DFT-LDA run on hexagonal LaBeSi (P-6m2, no. 187) finished: V/N = 19 Å^3/atom
r²SCAN run on tetragonal RbBrClF (P4mm, no. 99) finished: V/N = 28 Å^3/atom